FeSi (#221), isolated Sb solute atom by r2SCAN -> enthalpy of solution of Sb substituting for Si 3.82 eV, E_sol(Sb_Si) at the solubility limit 3.82 eV, volume change per Sb atom substituting for Si 11.3 Å³